| crystal | symmetry | case | theory | quasiparticle weight Z at the Fermi level by G0W0 from r2SCAN | narrowing of the bands at the Fermi level by G0W0 from r2SCAN [%] | occupied bandwidth by G0W0 from r2SCAN [eV] |
|---|---|---|---|---|---|---|
| NbRu6Ga5 | Cmmm, orthorhombic | start: r²SCAN | G₀W₀@r2SCAN | 0.69 | 5 | 11.13 |
| B1 lanthanum monoselenide | - | start: r²SCAN | G₀W₀@r2SCAN | 0.68 | -50 | 2.10 |